We ran GGA-PBEsol on Fe substituting for In (site 1 of 3) in In7Te10 [R32] (1 in 14) (remark: doubtful: the moment doesn't fit the electron count, so bands are partly filled on this k-mesh) and found that its total magnetization of the cell is 3.5 μ_B and its maximum local spin moment is 2.886 μ_B.